Calculated properties

Co₄Hf₂Si₃Ge (Amm2) | PET-OMat-S (machine-learned potential) | shear modulus (Hill average): 90.64 GPa | Young's modulus (Hill average): 232.8 GPa | Poisson's ratio (Hill average): 0.284 | longitudinal speed of sound in a polycrystal: 5.739 km/s | transverse speed of sound in a polycrystal: 3.152 km/s | elastic Debye temperature: 437.8 K
Ta5Al2C3 (R-3m) | PET-OMat-S (machine-learned potential) | shear modulus (Hill average): 124.5 GPa | Young's modulus (Hill average): 310.7 GPa | elastic constant C11: 354.9 GPa | elastic constant C12: 111.9 GPa | elastic constant C13: 144.9 GPa | elastic constant C33: 329.2 GPa